Calculated properties

Task: estimate the r2SCAN with spin–orbit coupling result for holes in the valence band of Mg2AlSbO6 (No. 146).
Answer: Seebeck coefficient at 600 K (doping 1e+18 per cm³) 840 μV/K, Seebeck coefficient at 600 K (doping 1e+19 per cm³) 642 μV/K, Seebeck coefficient at 600 K (doping 1e+20 per cm³) 444 μV/K and Seebeck coefficient at 600 K (doping 1e+21 per cm³) 251 μV/K

Q: What does HSE06 with spin–orbit coupling give for holes in the valence band of YNbRh2Sb2 (No. 31)?
A: The Seebeck coefficient at 600 K (doping 1e+18 per cm³) is 592 μV/K, the Seebeck coefficient at 600 K (doping 1e+19 per cm³) is 394 μV/K, the Seebeck coefficient at 600 K (doping 1e+20 per cm³) is 208 μV/K and the Seebeck coefficient at 600 K (doping 1e+21 per cm³) is 99 μV/K.

Q: What does r2SCAN with spin–orbit coupling give for holes in the valence band of BaTiF6 (No. 166)?
A: The Seebeck coefficient at 600 K (doping 1e+18 per cm³) is 756 μV/K, the Seebeck coefficient at 600 K (doping 1e+19 per cm³) is 558 μV/K, the Seebeck coefficient at 600 K (doping 1e+20 per cm³) is 361 μV/K and the Seebeck coefficient at 600 K (doping 1e+21 per cm³) is 173 μV/K.

Task: estimate the r2SCAN with spin–orbit coupling result for holes in the valence band of BaAgScS3 (No. 11) (remark: The undoped crystal's own electrons and holes change the coefficient by 10 μV/K or more up to 10¹⁸ per cm³ at 900 K, and the second set's often at heavier doping and lower temperature too. Those values hang on the gap, and on giving electrons and holes the same relaxation time. r2SCAN usually makes a gap too narrow. HSE06 gives these bands a gap of 1.66 eV).
Answer: Seebeck coefficient at 600 K (doping 1e+18 per cm³) 612 μV/K, Seebeck coefficient at 600 K (doping 1e+19 per cm³) 414 μV/K, Seebeck coefficient at 600 K (doping 1e+20 per cm³) 223 μV/K and Seebeck coefficient at 600 K (doping 1e+21 per cm³) 56 μV/K

Task: estimate the hybrid DFT (HSE06) result for holes in KNdTe2 (R-3m).
Answer: Seebeck coefficient at 600 K (doping 1e+18 per cm³) 591 μV/K, Seebeck coefficient at 600 K (doping 1e+19 per cm³) 394 μV/K, Seebeck coefficient at 600 K (doping 1e+20 per cm³) 206 μV/K and Seebeck coefficient at 600 K (doping 1e+21 per cm³) 69 μV/K

Task: estimate the r2SCAN with spin–orbit coupling result for mobile electrons in SrZrV2O8 (No. 164).
Answer: Seebeck coefficient at 600 K (doping 1e+18 per cm³) -700 μV/K, Seebeck coefficient at 600 K (doping 1e+19 per cm³) -502 μV/K, Seebeck coefficient at 600 K (doping 1e+20 per cm³) -308 μV/K and Seebeck coefficient at 600 K (doping 1e+21 per cm³) -135 μV/K

Task: estimate the HSE06 with spin–orbit coupling result for mobile electrons in SiSe2 (No. 14).
Answer: Seebeck coefficient at 600 K (doping 1e+18 per cm³) -665 μV/K, Seebeck coefficient at 600 K (doping 1e+19 per cm³) -467 μV/K, Seebeck coefficient at 600 K (doping 1e+20 per cm³) -272 μV/K and Seebeck coefficient at 600 K (doping 1e+21 per cm³) -93 μV/K

Q: What does HSE06 with spin–orbit coupling give for mobile electrons in Rb2SnAs2 (No. 72)?
A: The Seebeck coefficient at 600 K (doping 1e+18 per cm³) is -476 μV/K, the Seebeck coefficient at 600 K (doping 1e+19 per cm³) is -299 μV/K, the Seebeck coefficient at 600 K (doping 1e+20 per cm³) is -200 μV/K and the Seebeck coefficient at 600 K (doping 1e+21 per cm³) is -117 μV/K.

Q: What does HSE06 with spin–orbit coupling give for holes in the valence band of Zn5TeSe4 (No. 119)?
A: The Seebeck coefficient at 600 K (doping 1e+18 per cm³) is 571 μV/K, the Seebeck coefficient at 600 K (doping 1e+19 per cm³) is 377 μV/K, the Seebeck coefficient at 600 K (doping 1e+20 per cm³) is 215 μV/K and the Seebeck coefficient at 600 K (doping 1e+21 per cm³) is 103 μV/K.

Q: What does HSE06 with spin–orbit coupling give for mobile electrons in Li2AuIn (No. 216)?
A: The Seebeck coefficient at 600 K (doping 1e+18 per cm³) is 0 μV/K, the Seebeck coefficient at 600 K (doping 1e+19 per cm³) is 0 μV/K, the Seebeck coefficient at 600 K (doping 1e+20 per cm³) is 0 μV/K and the Seebeck coefficient at 600 K (doping 1e+21 per cm³) is 0 μV/K.

Task: estimate the HSE06 with spin–orbit coupling result for electrons in BiSe2 (C2/m).
Answer: Seebeck coefficient at 600 K (doping 1e+18 per cm³) -349 μV/K, Seebeck coefficient at 600 K (doping 1e+19 per cm³) -223 μV/K and Seebeck coefficient at 600 K (doping 1e+20 per cm³) -92 μV/K

Task: estimate the r2SCAN with spin–orbit coupling result for mobile electrons in Y3CuGeS7 (No. 173).
Answer: Seebeck coefficient at 600 K (doping 1e+18 per cm³) -659 μV/K, Seebeck coefficient at 600 K (doping 1e+19 per cm³) -462 μV/K, Seebeck coefficient at 600 K (doping 1e+20 per cm³) -272 μV/K and Seebeck coefficient at 600 K (doping 1e+21 per cm³) -104 μV/K